DFT results

Calculations on O_i point defect near the interface of a-HfO2 on a-In2O3 (5.0 Å deep in the a-In2O3 layer measured from interface 2, with bonds to 2 In and 1 O when charged +2, and to 3 In when charged -2) with HSE06 (remark: one site in one model; a metastable level; the glass itself may hold the carrier; includes a wider rearrangement of the stack; not converged with the cell's size; this method missed its lab check) yield a thermodynamic charge-state transition energy (-1/-2) measured from the valence band top of amorphous In2O3 of 1.55 eV, an E_CBM(a-In2O3) − ε(-1/-2) of 0.49 eV, a thermodynamic charge-state transition energy (-1/-2) measured from the valence band top of amorphous HfO2 of 1.63 eV and an E_CBM(a-HfO2) − ε(-1/-2) of 3.93 eV.